r²SCAN+rVV10 run on slab of Ge(111) whose top-layer atoms are each capped with one H, etch step (*Ge)SiF3 + HF(g) + H2O(g) → *GeH + H2O(g) + SiF4(g) (HF breaking the last Si-Ge back bond, with H2O as the proton's relay), periodic slab with a lateral area of 1.25 nm² (remark: this method missed its lab check on barriers; other bonds change too) finished: ΔE‡ relative to the adsorbed reactants = 1.00 eV, transition state energy ETS referenced to the free reactants = 0.14 eV, E(TS) − E(adsorbed products) = 1.71 eV
HSE06-D3(BJ)//r²SCAN+rVV10 run on clean Si(111)-2×2 with adatoms, reaction SiH2Br2(g) → SiH2Br* + Br* (dissociative adsorption; SiH2Br goes to the Si rest atom and Br to the Si adatom) at an adatom and the nearest rest atom (bare Si and bare Si), 1.54 nm² cell (remark: r2SCAN+rVV10 missed its lab check on barriers; a lower path may exist) finished: forward reaction barrier from the adsorbed state = 0.38 eV, relative energy of the transition state (zero = separated reactants) = -0.32 eV, activation energy of the reverse reaction = 2.28 eV, max(Ej − Ei) over all states i and later states j of the reaction path = 0.38 eV
r²SCAN+rVV10 run on otherwise H-covered diamond(110), reaction H(g) + SiH2Cl* → SiH2* + HCl(g) (abstraction by a radical) at a surface C atom, a neighbouring C bears H, 1.07 nm² cell (remark: this method missed its lab check on barriers) finished: forward reaction barrier from the adsorbed state = 0.36 eV, relative energy of the transition state (zero = separated reactants) = 0.26 eV, reverse activation barrier measured from the adsorbed final state = 0.48 eV, Ea,overall incl. desorption (largest energy increase from any state to a later one) = 0.36 eV
rev-vdW-DF2//r²SCAN+rVV10 run on α-quartz SiO2(0001) with 9.7 geminal silanols per nm², etch step (*O)SiF3 + HF(g) + iPrOH(g) → *OH + CH3(CH(CH3)(OH))(g) + SiF4(g) (HF breaking the last Si-O back bond, with iPrOH as the proton's relay; once the site has reacted with 1 HF), 1.44 nm² cell (remark: r2SCAN+rVV10 missed its lab check on barriers) finished: intrinsic barrier from the adsorbed state = 1.29 eV, apparent activation barrier relative to the separated reactants = -0.12 eV, reverse reaction barrier with the products still adsorbed = 0.64 eV, Ea,overall (largest rise from any state to a later one, incl. desorption) = 1.29 eV
rev-vdW-DF2//r²SCAN+rVV10 run on hydroxylated monoclinic ZrO2(001), with 7.5 bridging OH per nm², reaction O-AlMe(OiPr)* + H2O → O-Al(OH)(OiPr)* + CH4 (co-reactant's ligand exchange; following O-H* + AlMe2(OiPr) → O-AlMe(OiPr)* + CH4; the grafted Al is bonded to two O and one OH of the surface), 1.07 nm² cell (remark: r2SCAN+rVV10 missed its lab check on barriers) finished: barrier height ΔE‡ referenced to the adsorbed reactant state = 0.85 eV, transition state energy ETS referenced to the non-interacting reactants = -0.05 eV, E(TS) − E(adsorbed products) = 1.07 eV
HSE06-D3(BJ)//r²SCAN+rVV10 run on otherwise H-covered 3C-SiC(001)-2×1, reaction PH3(g) → PH2* + H* (dissociative adsorption) at the two atoms of one dimer (bare Si and bare Si), 1.52 nm² cell (remark: r2SCAN+rVV10 missed its lab check on barriers) finished: forward reaction barrier from the adsorbed state = 0.45 eV, relative energy of the transition state (zero = separated reactants) = -0.94 eV, activation energy of the reverse reaction = 2.55 eV
r²SCAN+rVV10 run on (-111) surface of monoclinic HfO2, hydroxylated with 2.3 terminal and 2.3 bridging OH per nm², reaction O-H* + ZnMe2 → O-ZnMe* + CH4 (first ligand exchange), periodic cell with a 1.31 nm² cross section (remark: this method missed its lab check on barriers; the reference surface relaxed to a lower form) finished: barrier height ΔE‡ referenced to the adsorbed reactant state = 0.94 eV, transition state energy ETS referenced to the non-interacting reactants = -0.45 eV, E(TS) − E(adsorbed products) = 1.31 eV, overall ΔE‡ including the desorption step (greatest rise from any state to any that follows it) = 0.94 eV
r²SCAN+rVV10 run on GaN(10-10) terminated by Ga–NH2 and N–H groups (one per surface Ga and N, respectively), reaction N-GaCl2* + NH3 → N-GaCl(NH2)* + HCl (co-reactant's ligand exchange; following N-H* + GaCl3 → N-GaCl2* + HCl; the grafted Ga is bonded to one N and one NH2 of the surface), periodic cell with a 0.99 nm² cross section (remark: this method missed its lab check on barriers; a higher saddle may lie on the way) finished: barrier height ΔE‡ referenced to the adsorbed reactant state = 0.72 eV, transition state energy ETS referenced to the non-interacting reactants = 0.24 eV, E(TS) − E(adsorbed products) = 0.77 eV, overall ΔE‡ including the desorption step (greatest rise from any state to any that follows it) = 1.60 eV
r²SCAN+rVV10 run on organosilicate glass (SiCOH) with one methyl group to three Si (modelled as Si30C10O55H30), reaction Si-CH3 + H2S → Si-SH + CH4 of one molecule with one Si-CH3 bond, at the bond with the lowest transition state found (remark: barely checked against measurements; the glass is a bond-switching model; probably about 0.2 eV too low, to judge by coupled cluster on molecules) finished: activation energy relative to the molecule's lowest-energy state next to the bond = 2.42 eV
rev-vdW-DF2//r²SCAN+rVV10 run on F/NH-terminated β-Si3N4(0001) (6.0 F/nm², 6.0 NH/nm²), etch step (*N)2(*NH)SiF + HF(g) + NH3(g) → (*N)(*NH)SiF2 + *NH + NH3(g) (HF breaking the Si-N back bond (to *N), with NH3 as the proton's relay), periodic slab with a lateral area of 1.50 nm² (remark: r2SCAN+rVV10 missed its lab check on barriers) finished: ΔE‡ relative to the adsorbed reactants = 1.18 eV, transition state energy ETS referenced to the free reactants = 0.02 eV
rev-vdW-DF2//r²SCAN+rVV10 run on clean AlN (10-10) facet, reaction NH3(g) → NH2* + H* (dissociative adsorption; NH2 goes to the Al atom and H to the N atom) at two top atoms that face each other across a trough (bare Al and bare N), 1.23 nm² slab cell (remark: r2SCAN+rVV10 missed its lab check on barriers) finished: forward reaction barrier from the adsorbed state = 0.14 eV, relative energy of the transition state (zero = separated reactants) = -1.68 eV, activation energy of the reverse reaction = 0.25 eV
HSE06-D3(BJ)//r²SCAN+rVV10 run on F-covered Si0.5Ge0.5(100) surface (2×1, 1 F on each dimer atom), etch step F2(g) → F (on a further Si) + F (on the site's own Si), with the surface's Ge-Si and Si-Ge parted (the first reaction of F2 near the Si-Si back bond of (*Ge)(*Si)SiF2; once the site has reacted with 1 F2), at a site with one Si that starts bonded to F at 1.59, F at 1.59, Si at 2.34 and Ge at 2.38 Å, 1.22 nm² cell (remark: r2SCAN+rVV10 missed its lab check on barriers; another bond may react more easily; one random arrangement of the alloy; the saddle may be that of another motion) finished: ΔE‡ relative to the adsorbed reactants = 0.05 eV, transition state energy ETS referenced to the free reactants = 0.04 eV, reverse barrier height = 6.94 eV, overall forward barrier (maximum energy rise between any two states in reaction order) = 0.05 eV
r²SCAN+rVV10 run on α-AlF3(01-12) at its fivefold site, ligand transfer F* + AlCl(CH3)2 → Cl* + AlF(CH3)2, which hands Cl to a top Al atom (originally bonded to 5 F; already with 2 Cl in place of as many F), 1.92 nm² cell (remark: this method missed its lab check on barriers; a higher saddle may lie on the way; a lower path may exist; other bonds change too; the barrier may be largely the molecule's release from another site) finished: intrinsic barrier from the adsorbed state = 1.82 eV, apparent activation barrier relative to the separated reactants = -0.43 eV, reverse reaction barrier with the products still adsorbed = 0.63 eV
r²SCAN+rVV10 run on hydroxylated α-Al2O3(0001) surface bearing 15.3 bridging OH per nm², reaction O-H* + Ga(NMe2)3 → O-Ga(NMe2)2* + HNMe2 (first ligand exchange), periodic cell with a 1.37 nm² cross section (remark: this method missed its lab check on barriers; a lower path may exist) finished: barrier height ΔE‡ referenced to the adsorbed reactant state = 0.56 eV, transition state energy ETS referenced to the non-interacting reactants = -1.16 eV
r²SCAN+rVV10 run on amorphous-phase ZnSnO3, reaction Zn-O + H2 → Zn-H + H-O of one molecule with one Zn-O bond, reaction at one typical 1.99 Å bond, where the attacked Zn has 4 O ligands and the departing O binds 4 Zn at 90°, 109° and 113° to that bond (remark: barely checked against measurements; a learned potential made the glass; other bonds change too; probably about 0.2 eV too low, to judge by coupled cluster on molecules; the search is unsure in glasses with a metal; reducing the cations instead may be far more favourable; includes the molecule's move from another atom, where it may react more easily; a higher saddle may lie on the way) finished: activation energy relative to the molecule's lowest-energy state next to the bond = 0.54 eV
RPBE//r²SCAN+rVV10 run on NiCl2(10-14), ligand transfer Cl* + CH3COOH → CH3COO* + HCl, which hands CH3COO to a top Ni atom (originally bonded to 5 Cl), 1.44 nm² cell (remark: r2SCAN+rVV10 missed its lab check on barriers) finished: intrinsic barrier from the adsorbed state = 1.36 eV, apparent activation barrier relative to the separated reactants = 1.02 eV, reverse reaction barrier with the products still adsorbed = 0.02 eV, Ea,overall (largest rise from any state to a later one, incl. desorption) = 1.36 eV
PBE0-D3(BJ) on r²SCAN+rVV10 geometries run on amorphous Hf2Si2O5N2, reaction Si-N + H2 → Si-H + H-N of one molecule with one Si-N bond, at the bond with the lowest transition state found (remark: barely checked against measurements; a learned potential made the glass; probably about 0.2 eV too low, to judge by coupled cluster on molecules; the search is unsure in glasses with a metal; the attacked bond doesn't fully break; a higher saddle may lie on the way) finished: activation energy relative to the molecule's lowest-energy state next to the bond = 1.22 eV
ωB97M-V//r²SCAN+rVV10 run on amorphous HfF4 model, ligand transfer F* + BBr3 → Br* + BFBr2, which hands Br to a top Hf atom (originally bonded to 6 F), lateral cell area of 1.39 nm² (remark: r2SCAN+rVV10 missed its lab check on barriers; one site of one small amorphous model) finished: energy barrier from the start of the reaction path = 0.02 eV, apparent activation barrier relative to the separated reactants = -0.37 eV, reverse reaction barrier with the products still adsorbed = 0.42 eV
HSE06-D3(BJ)//r²SCAN+rVV10 run on clean amorphous InGaZnO4 surface, reaction TiCl4 → TiCl3* + Cl* (dissociative adsorption), periodic cell with a 1.16 nm² cross section (remark: r2SCAN+rVV10 missed its lab check on barriers; a lower path may exist; one patch of a glass that a learned potential made) finished: barrier height ΔE‡ referenced to the adsorbed reactant state = 0.39 eV, transition state energy ETS referenced to the non-interacting reactants = -2.89 eV, activation barrier for the reverse reaction = 0.37 eV
RPBE//r²SCAN+rVV10 run on clean InP(111)A-2×2, reaction AsH3(g) → AsH2* + H* (dissociative adsorption; AsH2 goes to the In atom and H to the P atom) at two bonded surface atoms (bare In and bare P), 1.80 nm² cell (remark: r2SCAN+rVV10 missed its lab check on barriers) finished: forward reaction barrier from the adsorbed state = 0.91 eV, relative energy of the transition state (zero = separated reactants) = 0.93 eV, activation energy of the reverse reaction = 1.38 eV
rev-vdW-DF2//r²SCAN+rVV10 run on pristine Cu(100) surface, reaction WCl5 → WCl4* + Cl* (dissociative adsorption), 1.01 nm² slab cell (remark: r2SCAN+rVV10 missed its lab check on barriers) finished: forward reaction barrier from the adsorbed state = 0.24 eV, relative energy of the transition state (zero = separated reactants) = -2.22 eV, activation energy of the reverse reaction = 0.20 eV
rev-vdW-DF2//r²SCAN+rVV10 run on otherwise pristine GaP(110) surface, reaction C2H5* + H* → C2H6(g) (recombinative desorption) at two bonded surface atoms (Ga-C2H5 and P-H), periodic cell with a 1.25 nm² cross section (remark: r2SCAN+rVV10 missed its lab check on barriers; a higher saddle may lie on the way) finished: reaction barrier = 1.67 eV, E(TS) − E(adsorbed products) = 1.83 eV
r²SCAN on r²SCAN+rVV10 geometries run on amorphous-phase TiSi2O6, reaction Ti-O + NH3 → Ti-NH2 + H-O of one molecule with one Ti-O bond, one representative site: d(Ti–O) = 1.79 Å, ∠Ti–O–Si = 129°, attacked Ti neighbors 4 O, leaving O neighbors 1 Si + 1 Ti (remark: barely checked against measurements; a learned potential made the glass; other bonds change too; probably about 0.2 eV too low, to judge by coupled cluster on molecules; the search is unsure in glasses with a metal; includes the molecule's move from another atom, where it may react more easily; the attacked bond doesn't fully break) finished: activation energy relative to the molecule's lowest-energy state next to the bond = 2.15 eV
r²SCAN+rVV10 run on clean InN(000-1)-2×2 with In adatoms, reaction NH3(g) → NH2* + H* (dissociative adsorption; NH2 goes to the In adatom and H to the N rest atom) at an adatom and the nearest rest atom (bare In and bare N), 1.30 nm² cell (remark: this method missed its lab check on barriers) finished: forward reaction barrier from the adsorbed state = 0.15 eV, relative energy of the transition state (zero = separated reactants) = -1.02 eV, activation energy of the reverse reaction = 1.43 eV